Computed values

At the r2SCAN with spin-orbit coupling level, Nb3VO6(SO4)4 in P1 shows a r²SCAN band gap including spin–orbit coupling of 1.78 eV.
According to r2SCAN with spin-orbit coupling, O7Si2Tl2 in C2/m, monoclinic has a r²SCAN band gap including spin–orbit coupling of 1.67 eV.
According to r2SCAN with spin-orbit coupling, Mg27S4Se7Te16 in F-43m, cubic has a r²SCAN band gap including spin–orbit coupling of 2.37 eV.
According to r2SCAN with spin-orbit coupling, Ba24PaS56Th6Y in Amm2, orthorhombic has a r²SCAN band gap including spin–orbit coupling of 1.47 eV.